Calculated properties

RuV$_3$O$_8$ (Cmmm, orthorhombic) / PET-OMat-S (machine-learned potential) (remark: doubtful: it relaxed to a cell whose proportions differ from the given one's by over 8%) / shear modulus (Hill average) 103.9 GPa / Young's modulus (Hill average) 270.0 GPa / Poisson's ratio (Hill average) 0.299 / longitudinal speed of sound in a polycrystal 8.466 km/s / transverse speed of sound in a polycrystal 4.530 km/s / elastic Debye temperature 689.3 K
SrSc$_2$ZrO$_6$ (Pmc2$_1$, orthorhombic) / PBEsol / mean electron effective mass 1.44 m_e
YTiO3 (Pm-3m) / r2SCAN / density of states within about 0.2 eV of the Fermi level 0.371 states/eV per atom
hexagonal-diamond Ge (P63/mmc) / MACE-MPA-0 (machine-learned potential) / elastic constant C44 41.48 GPa / Poisson's ratio (Hill average) 0.246 / Vickers hardness (empirical estimate) 7.097 GPa / longitudinal speed of sound in a polycrystal 5.221 km/s / transverse speed of sound in a polycrystal 3.031 km/s / elastic Debye temperature 349.2 K; vs measured: Ge (Fd-3m): Poisson's ratio 0.28, microindentation hardness 7.8 GPa, longitudinal speed of sound 5.32 km/s; Ge (cubic, Fd-3m): transverse speed of sound 3.2 km/s; Ge (diamond structure, Fd-3m): Debye temperature 370 K (approximate value)
CoNiGeSi (Pmc21), -2.25% biaxial strain in the (100) plane / r2SCAN / volume 12.2 Å³/atom
Na$_2$ZnBr$_4$ (Pnma, orthorhombic), +1.6% (001) biaxial strain, out-of-plane dimension fixed / PBEsol / mean electron effective mass 0.35 m_e
MnSe (manganese selenide) (P6$_3$/mmc, hexagonal), +1.5% (10$\bar{1}$0) biaxial strain, out-of-plane dimension fixed / rSCAN / net magnetic moment 0.00 μB/atom
Hf2WTiO8 (Cmmm) / LAK / calculated band gap 0.00 eV